Computed values

low-density amorphous InGaZnO4 (5.24 g/cm³), Zn atom (bonded to 4 O; 3.42 Å from the defect) at an O vacancy (charge +2; the missing O was bonded to 2 Ga and 1 Zn; nearest metals Ga at 2.3 Å, Ga at 2.8 Å, Zn at 3.4 Å and In at 4.0 Å)
functional: r2SCAN
remark: not checked against measurements; a learned potential made the glass; without the cell's charged background, about 0.2 eV higher per unit of positive charge; with the core hole its sign may differ
initial-state Zn 1s binding energy relative to the average for zinc in the defect-free film: -0.22 eV
initial-state contribution to the Zn 1s binding energy shift, referenced to the same atom with no defect present: -0.14 eV

clean Mo(110) surface, reaction Ru(tmm)(CO)3 → C7H5O3Ru* + H* (by C-H scission; Ru(tmm)(CO)3 = tricarbonyl(trimethylenemethane)ruthenium) at a full inhibitor layer of (dimethylamino)trimethylsilane (bound by SiMe3(NMe2) → SiC5H14N* + ½ H2; 2.0 per nm²), lateral cell area: 1.54 nm²
functional: r²SCAN+rVV10
remark: not checked against measurements
reaction energy before product desorption, relative to the separated reactants: -1.54 eV

amorphous SiO2 with 4.1 OH per nm², etch step (*O)2SiF2 + H2O(g) → (*O)SiF2(OH) + *OH (H2O breaking the Si-O back bond; once the site has reacted with 1 HF), at a site where one Si atom starts bonded to F at 1.57, F at 1.57, O at 1.61, O at 1.61 Å, 1.45 nm² cell
functional: HSE06-D3(BJ)//r²SCAN+rVV10
remark: r2SCAN+rVV10 missed its lab check on barriers; a higher saddle may lie on the way; one patch of a glass that a learned potential made; one site of one small amorphous model; the surface is metastable, as it has a lower form
activation barrier relative to the adsorbed state: 1.66 eV
energy of the TS referenced to the separated reactants: 0.91 eV
E_a,rev: 1.28 eV

COF2 adsorbed on hydroxylated α-Al2O3(0001), with 15.3 bridging OH per nm², coverage 0.73 per nm², intact
functional: HSE06-D3//r²SCAN+rVV10
remark: not checked against measurements
adsorption energy, negative when adsorption is favourable: -0.46 eV